Computed values

Crystal	Space group	Functional	Result
Cs2TiBr4F2	#12	r2SCAN+rVV10	nearest neighbours (Ti–F) 1.83 Å; nearest neighbours (Ti–Br) 2.54 Å; nearest neighbours (Cs–F) 3.07 Å
Mg8RhPd2	#71	r²SCAN	nearest neighbours (Mg–Pd) 2.75 Å; nearest neighbours (Mg–Rh) 2.78 Å
CaAl2Se4	#125	r2SCAN+rVV10	nearest neighbours (Al–Se) 2.39 Å; nearest neighbours (Ca–Se) 3.17 Å
Ca2NbO3N	#36	r²SCAN	nearest neighbours (Nb–N) 1.85 Å; nearest neighbours (Nb–O) 1.99 Å; nearest neighbours (Ca–O) 2.25 Å
PaOAt2	R3m	r2SCAN+rVV10	nearest neighbours (Pa–O) 2.27 Å; nearest neighbours (Pa–At) 3.36 Å
Ba2Cu3CmO6	#123	r²SCAN	nearest neighbours (Cu–O) 1.79 Å; nearest neighbours (Cm–O) 2.46 Å; nearest neighbours (Ba–O) 2.79 Å
Cu2InRuO6	P-1	r²SCAN	nearest neighbours (Ru–O) 1.86 Å; nearest neighbours (Cu–O) 1.88 Å; nearest neighbours (In–O) 2.12 Å
IrCu4Zn	Cmmm	r²SCAN	nearest neighbours (Cu–Cu) 2.51 Å; nearest neighbours (Ir–Zn) 2.60 Å
Sr4GaSb4	#137	r2SCAN+rVV10	nearest neighbours (Ga–Sb) 2.69 Å; nearest neighbours (Sr–Ga) 3.24 Å
SrPd3Zn9	#12	r²SCAN	nearest neighbours (Zn–Zn) 2.55 Å; nearest neighbours (Pd–Zn) 2.59 Å; nearest neighbours (Sr–Zn) 3.15 Å
LiInPaCl6	#163	r2SCAN+rVV10	nearest neighbours (Li–Cl) 2.58 Å; nearest neighbours (Pa–Cl) 2.65 Å; nearest neighbours (In–Cl) 3.12 Å
C14H26N4O8S	#1	r2SCAN+rVV10	nearest neighbours (H–N) 1.02 Å; nearest neighbours (C–H) 1.08 Å; nearest neighbours (C–O) 1.21 Å; nearest neighbours (O–S) 1.43 Å
Ni9CuZn2	#123	r²SCAN	nearest neighbours (Ni–Cu) 2.47 Å; nearest neighbours (Ni–Ni) 2.47 Å; nearest neighbours (Ni–Zn) 2.49 Å
Ba8MgAu2	C2/m	r²SCAN	nearest neighbours (Ba–Au) 3.37 Å; nearest neighbours (Ba–Mg) 3.84 Å
ordered Ba0.5Sr0.5RuO4	#148	r²SCAN	nearest neighbours (Ru–O) 1.77 Å; nearest neighbours (Sr–O) 2.53 Å; nearest neighbours (Ba–O) 2.87 Å
ordered Ta0.5Nb2.5Pt	#115	r²SCAN	nearest neighbours (Nb–Nb) 2.57 Å; nearest neighbours (Ta–Nb) 2.60 Å; nearest neighbours (Ta–Pt) 2.87 Å
BaGe2Te4	#87	r2SCAN+rVV10	nearest neighbours (Ge–Te) 2.72 Å; nearest neighbours (Ba–Te) 3.54 Å
PdPt2Cu	#123	r²SCAN	nearest neighbours (Pt–Cu) 2.64 Å; nearest neighbours (Pd–Pd) 2.74 Å
Fe2Pd3	#63	r²SCAN	nearest neighbours (Fe–Pd) 2.58 Å
Rb6HgBr8	#148	r2SCAN+rVV10	nearest neighbours (Hg–Br) 2.86 Å; nearest neighbours (Rb–Br) 3.39 Å
Ni5Pt	P-62m	r²SCAN	nearest neighbours (Ni–Ni) 2.48 Å; nearest neighbours (Ni–Pt) 2.52 Å
HfTaB2	#38	r²SCAN	nearest neighbours (B–B) 1.87 Å; nearest neighbours (Ta–B) 2.42 Å; nearest neighbours (Hf–B) 2.47 Å
TiMnPd14	P4/mmm	r²SCAN	nearest neighbours (Ti–Pd) 2.71 Å; nearest neighbours (Pd–Pd) 2.72 Å; nearest neighbours (Mn–Pd) 2.74 Å
Ca2Ag3	Cmce	r²SCAN	nearest neighbours (Ag–Ag) 2.76 Å; nearest neighbours (Ca–Ag) 3.10 Å
Pt3Au3Te8	R-3m	r2SCAN+rVV10	nearest neighbours (Pt–Te) 2.70 Å; nearest neighbours (Au–Te) 2.71 Å
LaRhZn2	#59	r²SCAN	nearest neighbours (Zn–Zn) 2.54 Å; nearest neighbours (Rh–Zn) 2.59 Å; nearest neighbours (La–Rh) 2.86 Å
ScAgIn2	#123	r²SCAN	nearest neighbours (Ag–In) 3.08 Å; nearest neighbours (Sc–In) 3.08 Å
Ta2V4Zn3N3	#15	r²SCAN	nearest neighbours (V–N) 1.94 Å; nearest neighbours (Ta–N) 2.19 Å; nearest neighbours (Zn–Zn) 2.54 Å
Ba3Ag2Zn3	#63	r²SCAN	nearest neighbours (Zn–Zn) 2.57 Å; nearest neighbours (Ag–Zn) 2.74 Å; nearest neighbours (Ba–Zn) 3.40 Å; nearest neighbours (Ba–Ag) 3.47 Å
RbPbGaTe3	#63	r2SCAN+rVV10	nearest neighbours (Ga–Te) 2.60 Å; nearest neighbours (Pb–Te) 3.17 Å; nearest neighbours (Rb–Te) 3.68 Å
Fr2AuOH	#11	r2SCAN+rVV10	nearest neighbours (O–H) 0.97 Å; nearest neighbours (Fr–O) 2.90 Å; nearest neighbours (Fr–Au) 3.63 Å
Rb2LiAlH6	#164	r²SCAN	nearest neighbours (Al–H) 1.76 Å; nearest neighbours (Li–H) 1.96 Å; nearest neighbours (Rb–H) 2.96 Å